Calculated properties

Crystal, Space group, Case, Theory, Remark, Result
Ba₃Cu₂O₅, Immm, "(010) face, 4.0 Å film", r²SCAN, -, EA 2.96 eV
AuCoS₂, P2/c, -, MACE-MPA-0 (machine-learned potential), -, "VRH shear modulus G 32.51 GPa; Hill-averaged Young's modulus 87.63 GPa; Hill-averaged Poisson ratio 0.348; polycrystalline longitudinal elastic wave velocity v_l 4.206 km s⁻¹; speed of sound (shear waves, polycrystal) 2.032 km s⁻¹; θ_D from the mean sound velocity 265.1 K"
Ba8Ir4AlGa3, R3m, -, HSE, -, volume 37.7 Å3/atom
Ca₃Ru₄Ga₄, I-43m, "neutral calcium-on-ruthenium antisite defect, 33-atom cell, from the pure elements", SevenNet-l3i5 (machine-learned potential), -, defect formation enthalpy ΔH_f 0.38 eV
Mn₃Ir₄Ga, Pmmm, "neutral gallium vacancy defect, 32-atom cell", GGA-PBEsol, doubtful, electronic density of states near the Fermi level (within about 0.4 eV) 0.716 states/eV per atom; spin polarisation in the vicinity of the Fermi level 7.06 %; M_tot per cell 13.15 μ_B; largest on-site spin moment 2.941 μ_B
ordered Hg₀.₅Zn₀.₅S₀.₇₅Te₀.₂₅, P3m1, "(11-20) face, 6.1 Å film", r²SCAN, -, calculated bandgap 1.72 eV
Ba₄Ir₂O₉, P-3m1, -, r²SCAN, -, total magnetic moment per atom 0.27 μ_B/atom
L12 TiIr₃, Pm-3m, "zirconium replacing titanium, 1 in 8", r²SCAN+D3(BJ)+SOC, -, electronic density of states near the Fermi level (within about 0.4 eV) 0.677 states/eV per atom
Si₅C₇, Pmm2, "bismuth replacing silicon (site 4 of 5), 1 in 20", GGA-PBEsol, -, electronic density of states near the Fermi level (within about 0.4 eV) 0.143 states/eV per atom
CrSeI, Pmmn, "2D slab, 1 layer", HSE, -, IP 6.08 eV
ScAl₂, P6₃/mmc, "(10-10) face, 13.8 Å film", GGA-PBEsol, -, E_vac − E_F 3.72 eV
VPd₂Au₂, I4/mmm, "(110) face, 5.9 Å film", HSE, -, electronic density of states near the Fermi level (within about 0.2 eV) 0.492 states/eV per atom